Computed values

## Sr3Ga3Ge2TaO14 in P321, +1% biaxial strain parallel to (0001)
GGA-PBEsol results
remark: doubtful
orientationally averaged effective hole mass (harmonic average): 3.044 m0

## aluminum titanate in Pnnm, +3% biaxial strain in (010), no Poisson relaxation
GGA-PBEsol results
remark: doubtful
orientationally averaged effective hole mass (harmonic average): 4.157 m0

## In2AlP3 in Imm2
GGA-PBEsol results
orientationally averaged effective hole mass (harmonic average): 0.223 m0

## PbIn2SnO6 in R-3, at 1.5 GPa
GGA-PBEsol results
remark: doubtful
orientationally averaged effective hole mass (harmonic average): 1.338 m0

## Si4H8N2S2 in C2/c
GLLB-SC results
remark: doubtful
orientationally averaged effective hole mass (harmonic average): 5.334 m0

## Pb3Hg2ZnTe6 in Cm
GGA-PBEsol results
orientationally averaged effective hole mass (harmonic average): 0.574 m0

## Sr2ZrPbO6 in Pmna
TPSS results
orientationally averaged effective hole mass (harmonic average): 0.776 m0

## YSc2AlN4 in Cm
SOGGA11 results
orientationally averaged effective hole mass (harmonic average): 0.503 m0